Computed values

HfTi4N5 in I4/mmm, (110) surface, 6.4 Å film by AM05 => vacuum work function 2.54 eV
(0001)-oriented Fe2Ni7 surface in P-31m, No. 162, 18.1 Å thick film by r²SCAN+rVV10 (remark: doubtful: it includes the strain energy of another functional's geometry) => surface energy σ 2.33 J/m²